DFT results

Calculations on V_O in monoclinic zirconium dioxide in P21/c (threefold O site, neutral) with r2SCAN meta-GGA (remark: a lower structure may have been missed; this charge state may not be the stable one) yield a d(vacancy–Zr) for the closest Zr of 2.01 Å, a d(vacancy–Zr) for the 2nd nearest Zr of 2.06 Å, a 3rd shortest vacancy–Zr distance of 2.18 Å, a d(vacancy–O) for the closest O of 2.48 Å and a d(vacancy–O) for the 2nd nearest O of 2.54 Å.